Calculated properties

| formula | case | method | highest harmonic vibrational frequency [cm^-1] |
|---|---|---|---|
| [TaO(C6H4O2)(OH)3]²⁻ in aqueous solution | octahedral, singlet, ligand bound by 2 phenolic O; ligand, in any protonation state: catecholate | B3LYP-D4/C-PCM with no outer waters | 3824 |
| [GeF3]⁻ in aqueous solution | trigonal-pyramidal shape, multiplicity 1 | B3LYP-D4/C-PCM with no outer waters | 506 |
| water-solvated [Ce(C2H4NO2)2(OH)(H2O)3] complex | dodecahedral, doublet, ligand bound by 2 amine N and 2 carboxyl O; ligand, in any protonation state: glycinate | B3LYP-D4/C-PCM with no outer waters | 3842 |
| [Cu(CH2N5)2(OH)(H2O)2]⁻ in aqueous solution | square pyramidal, doublet, ligand bound by 2 ring N; ligand, in any protonation state: 5-aminotetrazolate | B3LYP-D4/C-PCM with no outer waters | 3818 |
| aqueous [RhCl(OH)(H2O)4]⁺ | octahedral, singlet | B3LYP-D4/C-PCM with no outer waters | 3791 |